Computed values

r2SCAN+rVV10 gives tin-doped Hf₀.₅Zr₀.₅O₂ in the polar Pca2_1 phase, Sn on 6.25% of cation sites ((001) film, -2% biaxial strain, Hf₁₅Zr₁₅Sn₂O₆₄ SQS cell, single domain, axis 1 = long axis, axis 3 ∥ P (fluorite reference)) a clamped-ion piezoelectric constant e33 of 0.66 C/m², an internal-strain part of the piezoelectric constant e33 of -1.68 C/m² and a clamped-ion elastic constant C33 of 452 GPa.